DFT results

Within harmonic transition-state theory on optB88-vdW//rev-vdW-DF2, the loss of one H atom from adsorbed Rh(CH2CHCH2)3 to the Rh(111) surface, leaving Rh(CH2CHCH2)2(CH2CHCH)* and H*, at an oxygen precoverage of 10.2 atoms per nm² (1.57 nm² cell) (remark: the same calculation in rev-vdW-DF2 missed its lab check on clean surfaces' barriers; an adsorbed state may be short-lived; may be too fast, as any rise to the separated fragments isn't counted) is found to have a log10 of the forward rate constant in s⁻¹ (200 °C) of 5.7, a log10 of the forward rate constant in s⁻¹ (300 °C) of 7.0 and a log10 of the forward rate constant in s⁻¹ (400 °C) of 7.9.
SiH2I2(ads) → SiH2I(ads) + I(ads) on C54 TiSi2(111) (Si termination, CH3CH(CH3)O precoverage 4.4 nm⁻²) (1.36 nm² cell) was studied in harmonic transition-state theory on RPBE//rev-vdW-DF2 (remark: the surface itself rearranges; the layer rearranges into a lower form than its reference; an adsorbed state may be short-lived; the layer has a lower arrangement that the search missed; counts from the reactant's rearranged layer; the top may be too high, as its layer is in a higher form than the reactant's; the search may have missed a lower arrangement of the layer; getting through the layer probably has a higher barrier; no saddle, and the path may rise further; the reactant is unbound in this method, so this means little), where its log10 of the forward rate constant in s⁻¹ (200 °C) equals -13.5, its log10 of the forward rate constant in s⁻¹ (300 °C) equals -9.1 and its log10 of the forward rate constant in s⁻¹ (400 °C) equals -6.1.
the reaction Cu(P(CH3)3)(Cp)* → Cu(Cp)* + P(CH3)3* on Al-terminated θ-CuAl2(001) precovered with 3.3 (Cp) per nm² (1.83 nm² cell) was studied in harmonic transition-state theory on r2SCAN+rVV10//rev-vdW-DF2 (remark: the same calculation in rev-vdW-DF2 missed its lab check on clean surfaces' barriers; the barrier may be far too high, as the path may not begin at the reactant's lowest pose; the layer rearranges into a higher form than its reference, and a lower one may exist; the search may have missed a lower arrangement of the layer; may be too fast, as any rise to the separated fragments isn't counted), where its log10 of the forward rate constant in s⁻¹ (200 °C) equals -2.7, its log10 of the forward rate constant in s⁻¹ (300 °C) equals -0.3, its log10 of the forward rate constant in s⁻¹ (400 °C) equals 1.5 and its log10 of the reaction probability per collision from the gas (300 °C, if the layer doesn't block it) equals -11.9.
Within harmonic transition-state theory on r2SCAN+rVV10//rev-vdW-DF2, the bond-breaking step MoF5* → MoF4* + fluorine adatom on molybdenum (110) with a preadsorbed CO density of 10.7 nm⁻² (1.12 nm² cell) (remark: the same calculation in rev-vdW-DF2 missed its lab check on clean surfaces' barriers; may be too fast, as any rise to the separated fragments isn't counted) is found to have a log10 of the forward rate constant in s⁻¹ (200 °C) of 8.2, a log10 of the forward rate constant in s⁻¹ (300 °C) of 8.9 and a log10 of the forward rate constant in s⁻¹ (400 °C) of 9.5.
*Al(CH3)2 + *RuCl2(CO)3 → *Al(CH3)2Cl + *RuCl(CO)3 on the mixed Al/Ru-terminated RuAl(110) surface was studied in harmonic transition-state theory on r2SCAN+rVV10//rev-vdW-DF2 (remark: the same calculation in rev-vdW-DF2 missed its lab check on barriers; the saddle is only one stage's, and another may be higher; the barrier may be too low, as DFT didn't follow the whole path; the barrier may be far too high, as the path may not begin at the reactant's lowest pose; DFT didn't follow the whole path; the slab's lower magnetic state isn't used), where its log10 of the forward rate constant in s⁻¹ (200 °C, per site at unit coverages) equals -14.9, its log10 of the forward rate constant in s⁻¹ (300 °C, per site at unit coverages) equals -10.4, its log10 of the forward rate constant in s⁻¹ (400 °C, per site at unit coverages) equals -7.2 and its log10 of the backward rate constant in s⁻¹ (300 °C, per site at unit coverages) equals -16.0.
Within harmonic transition-state theory on RPBE//rev-vdW-DF2, CH3CHCC(ads) → CH3CCC(ads) + H(ads) on CoSi2(110) with mixed Co/Si termination is found to have a log10 of the forward rate constant in s⁻¹ (200 °C) of 6.6, a log10 of the forward rate constant in s⁻¹ (300 °C) of 7.8, a log10 of the forward rate constant in s⁻¹ (400 °C) of 8.6 and a log10 of the backward rate constant in s⁻¹ (300 °C, per site at unit coverages) of 6.9.
H loss from cyclo[C(CH2)CHCHCHCH]* to the surface, giving cyclo[C(CH)CHCHCHCH]* + H*, on Ir(100) was studied in harmonic transition-state theory on RPBE//rev-vdW-DF2, where its log10 of the forward rate constant in s⁻¹ (200 °C) equals 4.8, its log10 of the forward rate constant in s⁻¹ (300 °C) equals 6.2, its log10 of the forward rate constant in s⁻¹ (400 °C) equals 7.2, its log10 of the backward rate constant in s⁻¹ (300 °C, per site at unit coverages) equals 7.1 and its log10 of the reaction probability per collision from the gas (300 °C) equals 0.0.
the reaction Al(Me-amd)I* → AlI* + Me-amd* on Al-terminated NiAl(100) (Me-amd: N,N'-dimethylacetamidinate) was studied in harmonic transition-state theory on rev-vdW-DF2 (remark: this method missed its lab check on barriers), where its log10 of the forward rate constant in s⁻¹ (200 °C) equals 6.8, its log10 of the forward rate constant in s⁻¹ (300 °C) equals 8.1 and its log10 of the forward rate constant in s⁻¹ (400 °C) equals 9.0.
Within harmonic transition-state theory on r2SCAN+rVV10//rev-vdW-DF2, HCOOH(ads) → HCO(ads) + OH(ads) on ethylbenzene-precovered Ru(10-15) (1.8 PhEt per nm²) (1.69 nm² cell, PhEt: ethylbenzene) (remark: the same calculation in rev-vdW-DF2 missed its lab check on clean surfaces' barriers; an adsorbed state may be short-lived) is found to have a log10 of the forward rate constant in s⁻¹ (200 °C) of 9.8, a log10 of the forward rate constant in s⁻¹ (300 °C) of 10.2 and a log10 of the forward rate constant in s⁻¹ (400 °C) of 10.6.
Within harmonic transition-state theory on RPBE//rev-vdW-DF2, the formation of SiH2I* and I* from SiH2I2* on the Co/Si-terminated CoSi(100) slab with CO preadsorbed at a surface density of 3.4 nm⁻² (1.17 nm² cell) (remark: an adsorbed state may be short-lived) is found to have a log10 of the forward rate constant in s⁻¹ (200 °C) of 8.2, a log10 of the forward rate constant in s⁻¹ (300 °C) of 9.0 and a log10 of the forward rate constant in s⁻¹ (400 °C) of 9.5.
cleavage of SiH2I2* into SiH2I* + I* on a δ-Ni2Si(100) slab (cell axes b < a < c) terminated by Ni and pre-covered by 13.4 Si per nm² (1.05 nm² cell) was studied in harmonic transition-state theory on optB88-vdW//rev-vdW-DF2 (remark: the same calculation in rev-vdW-DF2 missed its lab check on clean surfaces' barriers; the surface itself rearranges; the saddle is mainly another motion than the bond's breaking), where its log10 of the forward rate constant in s⁻¹ (200 °C) equals 8.8, its log10 of the forward rate constant in s⁻¹ (300 °C) equals 9.4, its log10 of the forward rate constant in s⁻¹ (400 °C) equals 9.8, its log10 of the backward rate constant in s⁻¹ (300 °C, per site at unit coverages) equals -3.5 and its log10 of the reaction probability per collision from the gas (300 °C) equals -1.4.
Within harmonic transition-state theory on rev-vdW-DF2, the reaction WOF4* → WF4* + O* on Si-terminated tetragonal WSi2(112) precovered with 7.2 H per nm² (1.24 nm² cell) (remark: this method missed its lab check on clean surfaces' barriers; DFT didn't follow the whole path; may be too fast, as any rise to the separated fragments isn't counted) is found to have a log10 of the forward rate constant in s⁻¹ (200 °C) of -1.0, a log10 of the forward rate constant in s⁻¹ (300 °C) of 1.2, a log10 of the forward rate constant in s⁻¹ (400 °C) of 2.7 and a log10 of the reaction probability per collision from the gas (300 °C, if the layer doesn't block it) of -11.3.
Within harmonic transition-state theory on r2SCAN+rVV10//rev-vdW-DF2, the CH3CCH* → CH2CCH* + H* step on the (001) face of Al/Cu-terminated η2-CuAl, indexed with b < c < a (remark: the same calculation in rev-vdW-DF2 missed its lab check on barriers; the barrier may be too low, as DFT didn't follow the whole path) is found to have a log10 of the forward rate constant in s⁻¹ (200 °C) of -0.1, a log10 of the forward rate constant in s⁻¹ (300 °C) of 2.0, a log10 of the forward rate constant in s⁻¹ (400 °C) of 3.6, a log10 of the backward rate constant in s⁻¹ (300 °C, per site at unit coverages) of 3.9 and a log10 of the reaction probability per collision from the gas (300 °C) of 0.0.
the reaction C2* → 2 C* on Al-terminated Ni2Al3(10-11) was studied in harmonic transition-state theory on RPBE//rev-vdW-DF2 (remark: the saddle has no imaginary mode on a rigid slab; a much lower path may exist), where its log10 of the forward rate constant in s⁻¹ (200 °C) equals -10.2, its log10 of the forward rate constant in s⁻¹ (300 °C) equals -6.2, its log10 of the forward rate constant in s⁻¹ (400 °C) equals -3.4 and its log10 of the backward rate constant in s⁻¹ (300 °C, per site at unit coverages) equals -17.0.
the reaction H2* + Cl* → HCl* + H* on Si-terminated PtSi(011) (axes b < a < c) precovered with 6.3 Cl per nm² (1.58 nm² cell) was studied in harmonic transition-state theory on RPBE//rev-vdW-DF2 (remark: the layer rearranges into a higher form than its reference, and a lower one may exist), where its log10 of the forward rate constant in s⁻¹ (200 °C, per site at unit coverages) equals -1.8, its log10 of the forward rate constant in s⁻¹ (300 °C, per site at unit coverages) equals 0.0 and its log10 of the forward rate constant in s⁻¹ (400 °C, per site at unit coverages) equals 1.3.
Within harmonic transition-state theory on RPBE//rev-vdW-DF2, SiFCH3* → SiCH3* + F* on the Si-terminated Mo5Si3(110) surface is found to have a log10 of the forward rate constant in s⁻¹ (200 °C) of 3.9, a log10 of the forward rate constant in s⁻¹ (300 °C) of 5.4, a log10 of the forward rate constant in s⁻¹ (400 °C) of 6.5 and a log10 of the backward rate constant in s⁻¹ (300 °C, per site at unit coverages) of 7.7.
Within harmonic transition-state theory on rev-vdW-DF2, splitting of Hf(NH3)Br* into HfBr* + NH3* on the mixed hafnium/nitrogen-terminated HfN(100) surface (remark: this method missed its lab check on barriers) is found to have a log10 of the forward rate constant in s⁻¹ (200 °C) of 4.2, a log10 of the forward rate constant in s⁻¹ (300 °C) of 5.7, a log10 of the forward rate constant in s⁻¹ (400 °C) of 6.7 and a log10 of the backward rate constant in s⁻¹ (300 °C, per site at unit coverages) of 6.8.
Within harmonic transition-state theory on rev-vdW-DF2, Mo(PF3)6* → Mo(PF3)5* + PF3* on tetragonal MoSi2(112) (Si-terminated) with 2.4 Cl/nm² preadsorbed (1.65 nm² cell) (remark: this method missed its lab check on clean surfaces' barriers; may be too fast, as any rise to the separated fragments isn't counted) is found to have a log10 of the forward rate constant in s⁻¹ (200 °C) of -2.8, a log10 of the forward rate constant in s⁻¹ (300 °C) of 0.1, a log10 of the forward rate constant in s⁻¹ (400 °C) of 2.1 and a log10 of the reaction probability per collision from the gas (300 °C, if the layer doesn't block it) of -12.9.
Within harmonic transition-state theory on RPBE//rev-vdW-DF2, Si3H8* → SiH3SiH2SiH2* + H* on TaSi2(10-12), Si-terminated, 3.9 N(CH3)2 nm⁻² precoverage (1.53 nm² cell) (remark: an adsorbed state may be short-lived; it may split as it lands; the surface itself rearranges; the layer rearranges into a higher form than its reference, and a lower one may exist; the reactant is unbound in this method, so this means little) is found to have a log10 of the forward rate constant in s⁻¹ (200 °C) of -9.8, a log10 of the forward rate constant in s⁻¹ (300 °C) of -6.4 and a log10 of the forward rate constant in s⁻¹ (400 °C) of -4.1.
Within harmonic transition-state theory on rev-vdW-DF2, the reaction SiH2Cl2* → SiHCl2* + H* on Ni/Si-terminated NiSi(111) precovered with 0.6 iPr-dad per nm² (1.54 nm² cell, iPr-dad: 1,4-diisopropyl-1,4-diazabutadiene) (remark: this method missed its lab check on clean surfaces' barriers) is found to have a log10 of the forward rate constant in s⁻¹ (200 °C) of 8.4, a log10 of the forward rate constant in s⁻¹ (300 °C) of 8.9, a log10 of the forward rate constant in s⁻¹ (400 °C) of 9.3, a log10 of the backward rate constant in s⁻¹ (300 °C, per site at unit coverages) of -2.3 and a log10 of the reaction probability per collision from the gas (300 °C, if the layer doesn't block it) of -2.9.
the reaction Sc(Me-amd)3* → Sc(Me-amd)2* + Me-amd* on Al/Sc-terminated Al3Sc(111) precovered with 2.0 Me-amd per nm² (2.03 nm² cell, Me-amd: N,N'-dimethylacetamidinate) was studied in harmonic transition-state theory on rev-vdW-DF2 (remark: this method missed its lab check on clean surfaces' barriers; the layer rearranges into a higher form than its reference, and a lower one may exist; may be too fast, as any rise to the separated fragments isn't counted), where its log10 of the forward rate constant in s⁻¹ (200 °C) equals -2.1, its log10 of the forward rate constant in s⁻¹ (300 °C) equals -0.3 and its log10 of the forward rate constant in s⁻¹ (400 °C) equals 1.0.
the reaction H2* + F* → HF* + H* on Al-terminated D023-ZrAl3(110) was studied in harmonic transition-state theory on optB88-vdW//rev-vdW-DF2 (remark: the same calculation in rev-vdW-DF2 missed its lab check on barriers; no saddle was found on the path), where its log10 of the forward rate constant in s⁻¹ (200 °C, per site at unit coverages) equals -6.6, its log10 of the forward rate constant in s⁻¹ (300 °C, per site at unit coverages) equals -3.5, its log10 of the forward rate constant in s⁻¹ (400 °C, per site at unit coverages) equals -1.3 and its log10 of the backward rate constant in s⁻¹ (300 °C, per site at unit coverages) equals 12.0.